DFT results

ZrMoSe3Te (P3m1), +1% biaxial strain in the (0001) plane
functional: rVV10
remark: without LO-TO splitting
highest zone-center phonon: 300 cm-1

TiCu2Al (Fm-3m), -3% uniaxial strain along [110]
functional: DFT-r2SCAN
remark: without LO-TO splitting
highest zone-center phonon: 324 cm-1

Cu3O (P-31m), at 6 GPa
functional: DFT-PBEsol
remark: without LO-TO splitting
highest zone-center phonon: 456 cm-1

Hf3Si2 (P4/mbm), +0.5% biaxial strain parallel to (001)
functional: DFT-PBEsol
remark: without LO-TO splitting
highest zone-center phonon: 412 cm-1